A Hf atom (in C7H11HfN; bonded to N and 5 C, and to 3 O of the surface) of the adsorbed product of the step O-H* + O-Hf(C5H5)(NMe2)2* → (O)2Hf(C5H5)(NMe2)* + HNMe2 (earlier: HfCp(NMe2)3 binds at O-H and loses NMe2 as HNMe2) on hydroxylated monoclinic HfO₂(001) surface (7.6 bridging OH/nm²) (0.95 nm⁻² coverage) was studied in r²SCAN+rVV10 (remark: the product may have lower forms), where its bonded Hf–N distance equals 2.24 Å, its Hf-C bond length (min) equals 2.52 Å, its d_max(Hf–C) equals 2.60 Å, its length of the shortest bond from hafnium to surface oxygen equals 2.00 Å, its longest Hf–O bond length to the surface equals 2.06 Å and its vertical position with respect to the top non-H surface atom prior to adsorption equals 1.0 Å.